Computed values

| Compound | Space group | Case | Method | Remark | Result |
|---|---|---|---|---|---|
| MoSeTe | R3m, #160 | two-dimensional (2D) nanosheet, 2 layers | DFT-PBEsol | - | computed Eg 0.75 eV |
| Hf3Si2 | P4/mbm | Zr substituting for Hf (6-fold site), 8.33% Zr | DFT-PBEsol | - | N(E) within ~0.4 eV of EF 0.668 states/eV per atom |
| TiSnS3Se | P3m1 | Sb substituting for Sn, 1 in 4 | r2SCAN0 | - | computed width of the largest electronic gap close to EF 0.288 eV; computed energy gap between occupied and unoccupied states 0.000 eV |
| ScYN2(0 1 0) | C2/m, #12 | 8.3 Å film | DFT-PBEsol | - | average distance from each atom to its closest neighbor 2.175 Å; separation of the film's two opposite outermost atomic planes 6.592 Å; shortest nearest-neighbor distance 2.042 Å |
| ZnCd2S2Se | I-4m2, #119 | neutral missing Cd atom (V_Cd), 30-atom cell, from the pure elements | DFT-PBEsol | - | defect formation energy 3.05 eV |
| InNi2La2 | P4/mbm, #127 | neutral missing Ni atom (V_Ni), 30-atom cell, from the pure elements | DFT-r2SCAN | - | defect formation energy 0.23 eV |
| Ge2BiSb3Te8 | Pm, #6 | neutral Ge self-interstitial (Ge_i), 28-atom cell, from the pure elements | MS2 | doubtful: it includes the strain energy of another functional's geometry | defect formation energy 1.03 eV |
| ZnS | - | (10-10) surface slab, about 10 Å thick, with Te for the outermost S | DFT-PBE | - | ionization potential (IP) 4.43 eV |